[DFT (PBE)] orthorhombic V3SiB5 (space group #63): bulk modulus K = 260 GPa
[r2SCAN meta-GGA] tetragonal YbPb (space group #123): calculated density = 11.15 g/cm^3, ΔE vs. competing phases = -18 meV/atom, atomization energy per atom = 3.06 eV per atom, Fermi-level density of states = 0.65 per eV per atom
[r2SCAN+rVV10] rhombohedral RbNi3AlO8 (space group #160): atomic volume = 13.8 Å3/atom
[r2SCAN+U fit to orders] tetragonal FeMo2O4 (space group #141), transition: Néel: Curie-Weiss temperature from energy mapping = -898 K